4H-SiC, S_C center, polytype 4H, site C_h, q = +2, N_def = 1E20 cm^-3, carrier scattering excluded, direction-averaged | PBEsol (partly with r²SCAN force constants) + T-matrix and Boltzmann transport (remark: the same calculation in r2SCAN missed its lab check on dopants that give free carriers; the defect's scattering is probably a little low) | phonon thermal conductivity at 200 K: 506 W/(m K) | phonon thermal conductivity at 400 K: 187 W/(m K) | phonon thermal conductivity at 600 K: 119 W/(m K)